First-principles data

PBEsol ΔSCF on HSE06 geometries run on amorphous HfO2/amorphous InGaZnO4 heterostructure, Ga atom (bonded to 4 O at 1.82 to 1.91 Å; 3.2 Å from the defect's centre; 4.0 Å into the amorphous InGaZnO4 from the interface) at an O vacancy (charge 0; 2.4 Å into the amorphous InGaZnO4 from the interface) in a stack (remark: atoms' shifts narrowly missed their lab check; one small model of the interface; includes a wider rearrangement of the stack; atoms move off their sites) finished: core-level Ga 2p binding-energy shift (relative to the same atom without the defect) = 0.18 eV, initial-state part of the Ga 2p shift (relative to the same atom without the defect) = 0.18 eV, final-state (screening) part of the Ga 2p shift (relative to the same atom without the defect) = 0.00 eV
LAK ΔSCF on r²SCAN geometries run on amorphous In-Ga-Zn-O (In:Ga:Zn = 1:3:6), Ga atom (with a share of the trapped electrons; neighbours O at 1.85, 1.95, 1.95 and 2.12 Å; nearest metal In at 2.74 Å; 1.94 Å from the defect) at an O vacancy with one H 2.4 Å away (charge -1; as H on metal; the missing O was bonded to 2 In, 1 Ga and 1 Zn; the metals nearest to the vacant site are In at 1.7 Å, Ga at 1.9 Å, Zn at 2.3 Å, In at 2.6 Å and Zn at 3.4 Å) (remark: not checked against measurements; a learned potential made the glass; it may ionize in a larger cell; metals trap two of the electrons, and in HSE06 such forms are almost never as stable as charge +1; without the cell's charged background, about 0.2 eV higher per unit of positive charge) finished: core-level Ga 2p binding-energy shift (relative to its element's mean in the defect-free film) = -0.89 eV
r²SCAN ΔSCF run on glassy Ga2O3, Ga atom (with a share of the trapped electrons; neighbours O at 1.89, 1.90 and 1.93 Å; nearest metal Ga at 2.52 Å; 4.05 Å from the defect) at an O vacancy holding one H (charge -1; as H on metal; the missing O was bonded to 3 Ga; nearest metals Ga at 2.0 Å, Ga at 2.0 Å, Ga at 2.6 Å, Ga at 2.7 Å and Ga at 3.0 Å) (remark: not checked against measurements; a learned potential made the glass; metals trap two of the electrons; without the cell's charged background, about 0.2 eV higher per unit of positive charge) finished: core-level Ga 2p binding-energy shift (relative to its element's mean in the defect-free film) = -0.71 eV
HSE06 ΔSCF run on amorphous Al2O3/amorphous InGaZn4O7 heterostructure, Ga atom (bonded to 5 O at 1.88 to 2.02 Å; bonded to the added O; 0.3 Å into the amorphous InGaZn4O7 from the interface) at interstitial O (charge -2; 0.6 Å into the amorphous Al2O3 from the interface) in a stack (remark: atoms' shifts narrowly missed their lab check; one small model of the interface; includes a wider rearrangement of the stack) finished: core-level Ga 2p binding-energy shift (relative to the same atom without the defect) = -1.10 eV
r²SCAN ΔSCF run on amorphous In-Ga mixed oxide with a molar In-to-Ga ratio of 1:1, Ga atom (neighbours O at 1.87, 1.87, 1.95, 1.98 and 2.20 Å; nearest metal Ga at 2.89 Å; 2.14 Å from the defect) at an O vacancy (charge +2; the missing O was bonded to 2 In and 2 Ga; nearest metals Ga at 2.0 Å, Ga at 2.1 Å, In at 2.4 Å, In at 2.5 Å and Ga at 3.2 Å) (remark: not checked against measurements; a learned potential made the glass; without the cell's charged background, about 0.2 eV higher per unit of positive charge) finished: core-level Ga 2p binding-energy shift (relative to its element's mean in the defect-free film) = 0.04 eV
HSE06 ΔSCF run on SiO2-on-GaN heterostructure with (1-100) substrate orientation, Ga atom (bonded to 3 N at 1.91 to 1.95 Å; 1.9 Å from the defect's centre; 3.5 Å into the GaN from the interface) at an N vacancy (charge +1; 4.4 Å into the GaN from the interface) in a stack (remark: atoms' shifts narrowly missed their lab check; one small model of the interface) finished: core-level Ga 2p binding-energy shift (relative to the mean line inside the GaN without the defect) = 0.65 eV
HSE06 ΔSCF on r²SCAN geometries run on amorphous In-Ga mixed oxide with a molar In-to-Ga ratio of 1:2, Ga atom (neighbours O at 1.79, 1.83, 1.86 and 1.90 Å; nearest metal Ga at 2.92 Å; 2.4 Å from the defect) at interstitial H (charge +1; as a hydroxyl; nearest metals Ga at 2.4 Å, Ga at 2.4 Å, Ga at 3.0 Å, Ga at 3.1 Å and In at 3.4 Å) (remark: not checked against measurements; a learned potential made the glass; without the cell's charged background, about 0.2 eV higher per unit of positive charge) finished: core-level Ga 2p binding-energy shift (relative to its element's mean in the defect-free film) = 0.63 eV
r²SCAN ΔSCF run on amorphous Ga-Zn oxide (Ga:Zn = 1:5), Ga atom (neighbours O at 1.84, 1.85 and 1.86 Å; H at 1.62 Å; nearest metal Zn at 3.01 Å; 1.62 Å from the defect) at an O vacancy holding one H (charge +1; as H on metal; the missing O was bonded to 2 Ga and 1 Zn; nearest metals Ga at 1.7 Å, Zn at 2.0 Å, Ga at 2.9 Å, Zn at 3.1 Å and Ga at 3.4 Å) (remark: not checked against measurements; a learned potential made the glass; without the cell's charged background, about 0.2 eV higher per unit of positive charge) finished: core-level Ga 2p binding-energy shift (relative to its element's mean in the defect-free film) = 0.46 eV
PBEsol ΔSCF on HSE06 geometries run on amorphous SiO2/amorphous InGaZnO4 heterostructure, Ga atom (bonded to 4 O at 1.82 to 1.90 Å; 3.8 Å from the defect's centre; 2.8 Å into the amorphous InGaZnO4 from the interface) at interstitial O (charge 0; 6.2 Å into the amorphous InGaZnO4 from the interface) in a stack (remark: atoms' shifts narrowly missed their lab check; one small model of the interface; includes a wider rearrangement of the stack; atoms move off their sites) finished: core-level Ga 2p binding-energy shift (relative to the same atom without the defect) = -0.01 eV, initial-state part of the Ga 2p shift (relative to the same atom without the defect) = -0.01 eV, final-state (screening) part of the Ga 2p shift (relative to the same atom without the defect) = 0.00 eV